When the (001) surface of MgLa2 (space group Cmcm) (11.4 Å film) is calculated with r²SCAN (remark: doubtful: the cells may differ in a second way, such as a distortion that only some of them made, so their differences needn't come from the stated change), the vacuum work function is 3.16 eV. We ran HSE06 on a titanium-on-vanadium substitution in VZrCN (space group R-3m) (substitution level 1/8) and found that its density of electronic states g(E) within roughly 0.4 eV on either side of the Fermi level is 0.283 states/eV per atom. We ran PET-OMat-S (machine-learned potential) on the (100) surface of AuAg4In (space group Cmmm) (8.2 Å film) and found that its surface energy γ is 0.80 J m-2. When a two-dimensional (2D) nanosheet of Bi2Sb2S3Te3 (space group P2/m) (2-layer) is calculated with r2SCAN+D4, the EA is 4.83 eV. We ran PBEsol on a neutral O vacancy (site 3 of 3) in BiGaO3 (space group Pmc21) (30-atom cell, from the pure elements) and found that its energy of formation is 3.90 eV. When an arsenic-on-silicon substitution in hexagonal pentavanadium trisilicide (substitution level 1/12) is calculated with r²SCAN, the ΔE_sub is 0.15 eV. When the (110) surface of L10 CoNi (space group P4/mmm) (6.9 Å film) is calculated with PBEsol, the surface energy γ is 2.76 J m-2. When LaFe2AlO6 (space group Imm2) is calculated with PBEsol (remark: doubtful), the E_f is -2.16 eV per atom.